DFT results

IrZnGa2 [P42/mnm] / HSE06 / formation energy from the elements: -0.53 eV atom⁻¹
Cu2HgSnTe4 [Pc], no spin / r2SCAN+rVV10 / formation energy from the elements: -0.15 eV atom⁻¹
Sc3HfC2 [P3m1] / r2SCAN / formation energy from the elements: -0.66 eV atom⁻¹
Li26YAu27 [Pm-3m] / r2SCAN / formation energy from the elements: -0.54 eV atom⁻¹
ZnBe3Te4 [I-42m] / r2SCAN+rVV10 / formation energy from the elements: -0.47 eV atom⁻¹
HfPd5Sb2 [I4/mmm] / r2SCAN / formation energy from the elements: -0.43 eV atom⁻¹
NaYMnWO6 [P21] / HSE06 / formation energy from the elements: -2.55 eV atom⁻¹
ZrSb2 [P4/nmm] / r2SCAN / formation energy from the elements: -0.57 eV atom⁻¹
TlAg16Ga7B8O32 [I-4] / r2SCANh / formation energy from the elements: -1.40 eV atom⁻¹
K3Na2In4I9 [Immm] / r2SCAN+rVV10 / formation energy from the elements: -1.10 eV atom⁻¹
Ti4ON3 [R-3m] / r2SCAN / formation energy from the elements: -2.13 eV atom⁻¹
V7Ge4 [P63/mmc] / r2SCAN / formation energy from the elements: -0.31 eV atom⁻¹